First-principles data

Formula  Symmetry  Case  Theory  Remark  Result
TaNb2P3  Fdd2  +3% shear strain between [010] and [001]  GGA-PBE  -  energy relative to the unstrained cell 4.808 meV/atom; shear stress 3.285 GPa
Y3MnNi5  R-3  -  GGA-PBE  -  formation energy -0.3 eV per atom
MoSn2Se6  C2/m, monoclinic  constrained to the MoSn2S6 lattice  rev-vdW-DF2  -  mean distance to the nearest neighbour 2.589 Å; mean distance from the Se site to its 3 nearest neighbours 2.641 Å
Sr2Pd4As2SbP  P4mm, tetragonal  -  GGA-PBEsol  -  volume 20 Å³ per atom
YF3 (yttrium fluoride)  Pnma, orthorhombic  under biaxial strain of +1.5% in the (001) plane  PET-OMAD-S (machine-learned potential)  doubtful: it relaxed to a cell whose proportions differ from the given one's by over 8%  energy relative to the unstrained cell 3.028 meV/atom; mean in-plane stress, positive in tension 2.778 GPa
PtIrSi2  Pmn2_1, orthorhombic  under biaxial strain of +2% in the (001) plane  GGA-PBEsol  -  density of states within about 0.2 eV of the Fermi level 0.138 states/eV per atom; energy relative to the unstrained cell 12.85 meV/atom; mean in-plane stress, positive in tension 6.951 GPa
In2GaAlO6  P-6m2, hexagonal  -  PBEsol+D3(BJ)  -  hole mass (harmonic mean over directions) 1.767 m_e
Hf2TiS6  P-3m1, trigonal  constrained to the Hf2TiSe6 lattice  r2SCAN+D3(BJ)  -  calculated band gap 0.8 eV
In3Ga3N4Sb2  Cm, monoclinic  (100)-plane biaxial strain: +3%, cell clamped out of plane  GGA-PBEsol  -  mean distance to the nearest neighbour 2.151 Å; shortest distance from In to its first shell of neighbours 2.162 Å; longest distance from In to its first shell of neighbours 2.255 Å
Sc3Co2Ge3  Cmcm, orthorhombic  under biaxial strain of +2% in the (001) plane  LDA  -  density of states within about 0.4 eV of the Fermi level 0.721 states/eV per atom
Sn2SeH2  C2/m, monoclinic  -  HSE06@PBE  -  calculated smallest direct gap 1.469 eV
BaIn2Te4  -  two-dimensional crystal  GGA-PBEsol  -  hole mass (harmonic mean over directions) 0.315 m_e
AlInN2  Cmmm  on the lattice of ScInN2  GGA-PBEsol  without LO-TO splitting  highest zone-center phonon frequency 601 cm⁻¹
TiNbCu2  Pmm2  -  GGA-PBE  -  formation energy 0.1 eV per atom
Cd4Mn2Se3Te3  Pm, monoclinic  under biaxial strain of -3.6% in the (001) plane  GGA-PBE  -  lattice constant a 7.465 Å; lattice constant b 4.323 Å; lattice constant c 11.23 Å; density 5.404 g/cm³; mean distance to the nearest neighbour 2.644 Å; shortest distance from Te to its first shell of neighbours 2.704 Å
PtInAl  F-43m  +2.4% biaxial strain in the (001) plane  r²SCAN  -  calculated band gap 0.0 eV
Cd2Hg2SeTe3  Pm, monoclinic  -  Stillinger-Weber (force field)  -  shear modulus (Hill average) 18.18 GPa; Young's modulus (Hill average) 48.00 GPa
SnGeSeTe  R3m, rhombohedral  (0001)-plane biaxial strain: +3%, cell clamped out of plane  B3LYP  -  calculated band gap 1.1 eV
La2NiAlO6  P4/mmm, tetragonal  -  CHGNet 0.3.0 (machine-learned potential)  -  volume 11 Å³ per atom
HfGeO4 (hafnium germanate)  R-3m, rhombohedral  constrained to the HfZrO4 lattice  LAK  -  hole mass (harmonic mean over directions) 1.021 m_e
CrMoN3F3  Cm, monoclinic  -  rev-vdW-DF2  -  density of states within about 0.2 eV of the Fermi level 0.208 states/eV per atom; spin polarisation near the Fermi level 43.26 %; largest spin moment on one atom 1.041 μB
ordered FeS0.5Te0.5  -  two-dimensional crystal, +4.8% in-plane uniaxial strain perpendicular to the shortest lattice vector, other dimensions fixed  GGA-PBEsol  doubtful  mean distance to the nearest neighbour 2.207 Å; height between the outermost atoms 3.199 Å; shortest distance from S to its first shell of neighbours 2.125 Å; longest distance from S to its first shell of neighbours 2.148 Å
SmZnSi  P4/nmm, tetragonal  -  MACE-MPA-0 (machine-learned potential)  -  elastic constant C44 41.30 GPa
MnFeNi2  Pmmm  -  MEAM (force field)  -  shear modulus (Hill average) 69.27 GPa; Young's modulus (Hill average) 183.4 GPa